Compound & Case & Theory & Remark & Result \\
\hline
substitutional Ti on the W site in amorphous W$_{4}$N & mean over sites & RPBE on r2SCAN geometries & not checked against measurements; a learned potential made the glass; only 2 sites gave a value; sites were chosen for an easy hop of the host's atom & binding energy to a neighbouring W vacancy (positive if they attract) 0.10 eV \\
substitutional Si on the W site in amorphous Ta$_{40}$W$_{35}$Si$_{25}$ & mean over sites & DFT (r2SCAN) & not checked against measurements; a learned potential made the glass; only 1 site gave a value; sites were chosen for an easy hop of the host's atom & binding energy to a neighbouring W vacancy (positive if they attract) 0.31 eV; barrier to hop into a neighbouring W vacancy 1.74 eV; activation energy of the vacancy hop relative to W's own (barrier difference less binding) -1.35 eV \\
substitutional Au on the W site in amorphous Ni$_{55}$W$_{45}$ & mean over sites & RPBE on r2SCAN geometries & not checked against measurements; a learned potential made the glass; only 1 site gave a value; sites were chosen for an easy hop of the host's atom & binding energy to a neighbouring W vacancy (positive if they attract) 0.31 eV; barrier to hop into a neighbouring W vacancy 0.27 eV \\
substitutional In on the W site in amorphous W$_{50}$Si$_{20}$N$_{30}$ & mean over sites & DFT (r2SCAN) & not checked against measurements; a learned potential made the glass; only 1 site gave a value; sites were chosen for an easy hop of the host's atom & binding energy to a neighbouring W vacancy (positive if they attract) 0.73 eV; barrier to hop into a neighbouring W vacancy 0.37 eV; activation energy of the vacancy hop relative to W's own (barrier difference less binding) -2.53 eV \\
substitutional Ag on the W site in amorphous W$_{2}$N & mean over sites & RPBE on r2SCAN geometries & not checked against measurements; a learned potential made the glass; only 2 sites gave a value; sites were chosen for an easy hop of the host's atom & binding energy to a neighbouring W vacancy (positive if they attract) 0.29 eV \\